First-principles data

1. B6N3AsP2 (space group P31m, no. 157): PBE Vickers hardness (empirical estimate) 24.60 GPa, longitudinal speed of sound in a polycrystal 10.69 km/s, transverse speed of sound in a polycrystal 6.658 km/s, elastic Debye temperature 1043 K
2. bismuth antimonide (11-20) (space group R3m, no. 160), 11.0 Å film: PBEsol (remark: doubtful: it includes the strain energy of another functional's geometry) surface energy 0.51 J/m2